DFT results

Within DFT-r2SCAN, MgZnSe2 (space group #156) is found to have a cell parameter a of 4.101 Å and a lattice parameter c of 6.719 Å. Within DFT-r2SCAN, a substitutional Sn impurity at the Al site (site 3 of 4) in Ga3Al5As8 (space group #8) (1 in 20) is found to have a cell parameter a of 13.95 Å, a unit-cell parameter b of 8.045 Å, a lattice parameter c of 6.970 Å, a mean distance between the dopant and its 4 nearest neighbours of 2.609 Å and a per-atom volume change ΔV/V0 of 0.994 %. Within DFT-r2SCAN, Sn5Ge4Si7 (space group #6) is found to have a cell parameter a of 7.142 Å, a unit-cell parameter b of 4.117 Å, a lattice parameter c of 13.64 Å and a conventional unit-cell parameter β of 90.10 deg. Within DFT-r2SCAN, a substitutional Co impurity at the Cr site in Sc2CrC2 (space group #12) (1 in 6) is found to have a cell parameter a of 10.26 Å, a unit-cell parameter b of 4.683 Å, a lattice parameter c of 6.254 Å, a mean distance between the dopant and its 3 nearest neighbours of 1.903 Å and a per-atom volume change ΔV/V0 of -0.177 %. Within DFT-r2SCAN, As substituting for Al in Pt2CuAl (space group P4/mmm) (1 in 8) is found to have a cell parameter a of 3.960 Å, a lattice parameter c of 3.537 Å, a mean distance between the dopant and its 12 nearest neighbours of 2.734 Å and a per-atom volume change ΔV/V0 of 0.832 %. Mg4AuCu (space group I422) was studied in DFT-r2SCAN, where its cell parameter a equals 6.485 Å and its lattice parameter c equals 5.381 Å. Within DFT-r2SCAN, Hf2FePdCu2Al2 (space group #25) is found to have a cell parameter a of 4.376 Å, a unit-cell parameter b of 4.378 Å and a lattice parameter c of 6.270 Å. A substitutional Si impurity at the Ga site in Mg3Ru3Ga2B (space group #157) (1 in 6) was studied in DFT-r2SCAN, where its cell parameter a equals 6.764 Å, its lattice parameter c equals 3.129 Å, its mean distance between the dopant and its 9 nearest neighbours equals 2.596 Å and its per-atom volume change ΔV/V0 equals -0.610 %.